Simulation summary

bare TiN(100), (1,3-cyclohexadiene)(p-cymene)ruthenium adsorbed on a full inhibitor layer of acetylacetone (enol) (bound by Hacac → C5H7O2* + ½ H2; 3.4 per nm²), less one molecule per cell,, 1.78 nm² cell
functional: r2SCAN+rVV10
remark: its electronic state is in doubt
shortest intermolecular H···H contact (molecule to inhibitor): 2.08 Å
z(Ru, precursor) − z(top heavy atom, undisturbed layer): 3.3 Å
adsorbate net charge from Bader analysis: 0.00 e

pristine (100) surface of TiC, tetrakis(dimethylamido)hafnium adsorbed on a full inhibitor layer of butanethiol (bound by BuSH → C4H9S* + H*; 2.5 per nm²), cell footprint 1.21 nm²
functional: r2SCAN+rVV10
shortest intermolecular H···H contact (molecule to inhibitor): 2.04 Å
z(Hf, precursor) − z(top heavy atom, undisturbed layer): 1.7 Å
adsorbate net charge from Bader analysis: 0.00 e

clean Ru(0001), bis(ethylcyclopentadienyl)ruthenium adsorbed on a full inhibitor layer of (diethylamino)trimethylsilane (bound by SiMe3(NEt2) → SiC7H18N* + ½ H2; 1.9 per nm²), cell footprint 1.57 nm²
functional: r2SCAN+rVV10
shortest intermolecular H···H contact (molecule to inhibitor): 2.10 Å
z(Ru, precursor) − z(top heavy atom, undisturbed layer): 3.0 Å
adsorbate net charge from Bader analysis: 0.00 e

clean Cu(111), (cyclopentadienyl)tris(dimethylamido)hafnium adsorbed on a full inhibitor layer of butanoic acid (bound by nPrCOOH → C4H7O2* + ½ H2; 6.1 per nm²), less one molecule per cell,, cell footprint 1.48 nm²
functional: r2SCAN+rVV10
shortest intermolecular H···H contact (molecule to inhibitor): 2.22 Å
z(Hf, precursor) − z(top heavy atom, undisturbed layer): 3.2 Å
adsorbate net charge from Bader analysis: 0.01 e

bare W(110), bis(cyclopentadienyl)dihydridomolybdenum adsorbed on a full inhibitor layer of butanethiol (bound by BuSH → C4H9S* + ½ H2; 6.1 per nm²), less one molecule per cell,, 1.48 nm² cell
functional: r2SCAN+rVV10
remark: the reference layer relaxed to a lower form
shortest intermolecular H···H contact (molecule to inhibitor): 2.14 Å
z(Mo, precursor) − z(top heavy atom, undisturbed layer): 2.2 Å
adsorbate net charge from Bader analysis: 0.00 e

amorphous InGaZnO4 with 6.9 OH/nm², bis(ethylcyclopentadienyl)ruthenium adsorbed on a full inhibitor layer of aniline (bound by aniline + OH* → C6H6N* + H2O; 4.3 per nm²), less one molecule per cell,, cell footprint 1.16 nm²
functional: r2SCAN+rVV10
remark: crowded by its periodic images; one patch of a glass that a learned potential made; the slab has a lower form
shortest intermolecular H···H contact (molecule to inhibitor): 2.02 Å
z(Ru, precursor) − z(top heavy atom, undisturbed layer): 1.3 Å
adsorbate net charge from Bader analysis: 0.00 e

clean Co(0001), dicarbonyl(cyclopentadienyl)cobalt adsorbed on a full inhibitor layer of butanethiol (bound by BuSH → C4H9S* + ½ H2; 6.1 per nm²), cell footprint 1.47 nm²
functional: r2SCAN+rVV10
shortest intermolecular H···H contact (molecule to inhibitor): 2.35 Å
z(Co, precursor) − z(top heavy atom, undisturbed layer): 3.4 Å
adsorbate net charge from Bader analysis: 0.00 e

amorphous SiO2 with 4.1 OH/nm², tetrakis(dimethylamido)hafnium adsorbed on a full inhibitor layer of (dimethylamino)dimethyl(octyl)silane (bound by SiMe2(nOct)(NMe2) + H* → SiC10H23* + C2H7N; 2.8 per nm²), cell footprint 1.45 nm²
functional: r2SCAN+rVV10
remark: one patch of a glass that a learned potential made; the slab has a lower form
shortest intermolecular H···H contact (molecule to inhibitor): 2.26 Å
z(Hf, precursor) − z(top heavy atom, undisturbed layer): -0.8 Å
adsorbate net charge from Bader analysis: 0.02 e